Task: estimate the DFT-r2SCAN result for monoclinic FeNiGe$_{2}$P$_{6}$ [C2, No. 5].
Answer: shear modulus G 80 GPa and E-modulus 197 GPa

Task: estimate the r2SCAN+rVV10 result for trigonal BaCu$_{2}$GeSe$_{4}$ [P3$_{1}$21, No. 152].
Answer: shear modulus G 27 GPa and E-modulus 70 GPa

Task: estimate the DFT-r2SCAN result for rhombohedral Ni$_{2}$Al$_{3}$Si [R3m, No. 160].
Answer: shear modulus G 60 GPa and E-modulus 158 GPa

Q: What does DFT-PBEsol give for rhombohedral MgSi$_{10}$C$_{10}$ [R3m, No. 160]?
A: The shear modulus G is 170 GPa and the E-modulus is 399 GPa.

Q: What does DFT-r2SCAN give for monoclinic YMnNbO$_{6}$ [Cm, No. 8]?
A: The shear modulus G is 68 GPa and the E-modulus is 177 GPa.

Q: What does r2SCAN+rVV10 give for monoclinic In$_{2}$Al$_{2}$SnTe$_{4}$ [C2, No. 5]?
A: The shear modulus G is 18 GPa and the E-modulus is 44 GPa.

Q: What does DFT-r2SCAN give for rhombohedral WB$_{2}$ [R$\bar{3}$m, No. 166]?
A: The shear modulus G is 241 GPa and the E-modulus is 583 GPa.

Q: What does r2SCAN+rVV10 give for monoclinic PbGeS$_{2}$ [P2$_{1}$/c, No. 14]?
A: The shear modulus G is 18 GPa and the E-modulus is 47 GPa.

Q: What does DFT-r2SCAN give for rhombohedral Ag$_{3}$Au$_{5}$S$_{4}$ [R$\bar{3}$m, No. 166]?
A: The shear modulus G is 9 GPa and the E-modulus is 24 GPa.

Q: What does DFT-r2SCAN give for tetragonal Al$_{4}$SiO$_{8}$ [P$\bar{4}$m2, No. 115]?
A: The shear modulus G is 141 GPa and the E-modulus is 347 GPa.

Q: What does DFT-r2SCAN give for tetragonal HfBi [P4/nmm, No. 129]?
A: The shear modulus G is 17 GPa and the E-modulus is 45 GPa.

Q: What does DFT-r2SCAN give for monoclinic PtSnO$_{4}$ [P2/m, No. 10]?
A: The shear modulus G is 92 GPa and the E-modulus is 241 GPa.

Task: estimate the r2SCAN+rVV10 result for Cu2Se [P43212].
Answer: shear modulus G 31 GPa and E-modulus 83 GPa

Task: estimate the r2SCAN+U result for tetragonal K$_{4}$Ni$_{3}$F$_{10}$ [I4/mmm, No. 139].
Answer: shear modulus G 35 GPa and E-modulus 90 GPa

Task: estimate the DFT-r2SCAN result for tetragonal LaN [I4mm, No. 107].
Answer: shear modulus G 53.4 GPa and E-modulus 139 GPa

Q: What does DFT-r2SCAN give for tetragonal Au$_{2}$InGa$_{3}$ [P$\bar{4}$m2, No. 115]?
A: The shear modulus G is 19 GPa and the E-modulus is 54 GPa.

Q: What does r2SCAN+U give for triclinic NiWO$_{4}$ [P$\bar{1}$, No. 2]?
A: The shear modulus G is 53 GPa and the E-modulus is 140 GPa.

Task: estimate the r2SCAN+rVV10 result for Ba2BiTe [C2/m].
Answer: shear modulus G 14 GPa and E-modulus 36 GPa

Q: What does r2SCAN+U give for monoclinic Nb$_{5}$V$_{4}$O$_{12}$ [Pm, No. 6]?
A: The shear modulus G is 86 GPa and the E-modulus is 214 GPa.

Task: estimate the DFT-r2SCAN result for ThSn2N [P4/nmm].
Answer: shear modulus G 25 GPa and E-modulus 67 GPa

Task: estimate the DFT-r2SCAN result for FeB-type HfSi.
Answer: shear modulus G 103 GPa and E-modulus 255 GPa

Q: What does r2SCAN+rVV10 give for monoclinic Sr(NH$_{3}$)$_{2}$Te [C2/c, No. 15]?
A: The shear modulus G is 9 GPa and the E-modulus is 23 GPa.

Q: What does DFT-r2SCAN give for triclinic Ba$_{4}$Pb$_{2}$Mg$_{11}$F$_{34}$ [P$\bar{1}$, No. 2]?
A: The shear modulus G is 38 GPa and the E-modulus is 95 GPa.

Q: What does DFT-r2SCAN give for cubic LiWOsGa [F$\bar{4}$3m, No. 216]?
A: The shear modulus G is 97 GPa and the E-modulus is 254 GPa.

Q: What does r2SCAN+rVV10 give for cinnabar (HgS)?
A: The shear modulus G is 15 GPa and the E-modulus is 37 GPa.

Task: estimate the DFT-r2SCAN result for rhombohedral MoSi$_{2}$N$_{4}$ [R3m, No. 160].
Answer: shear modulus G 69 GPa and E-modulus 170 GPa

Q: What does DFT-r2SCAN give for monoclinic Hf$_{3}$TiNi$_{4}$Ge$_{4}$ [Pm, No. 6]?
A: The shear modulus G is 94 GPa and the E-modulus is 238 GPa.

Task: estimate the DFT-r2SCAN result for orthorhombic CoBeP [Pnma, No. 62].
Answer: shear modulus G 78 GPa and E-modulus 202 GPa

Q: What does DFT-r2SCAN give for orthorhombic Li$_{2}$MgTiO$_{4}$ [Pmn2$_{1}$, No. 31]?
A: The shear modulus G is 39 GPa and the E-modulus is 101 GPa.

Q: What does DFT-r2SCAN give for rhombohedral Ti$_{2}$Co$_{3}$Sn$_{2}$ [R3m, No. 160]?
A: The shear modulus G is 72 GPa and the E-modulus is 186 GPa.

Q: What does DFT-r2SCAN give for tetragonal KCuS$_{2}$ [P4/mbm, No. 127]?
A: The shear modulus G is 15 GPa and the E-modulus is 40 GPa.

Task: estimate the DFT-r2SCAN result for BaC [C2/m].
Answer: shear modulus G 5 GPa and E-modulus 14 GPa